{"compound": "Fe8Al2Si", "space_group": "C2/m", "system": "transition: Curie", "method": "r2SCAN disordered spins", "mean-field Curie temperature from disordered local moments [K]": 1779}
{"compound": "Fe4Ti2O9", "space_group": "P1", "system": "transition: Curie", "method": "r2SCAN+U disordered spins", "mean-field Curie temperature from disordered local moments [K]": 610}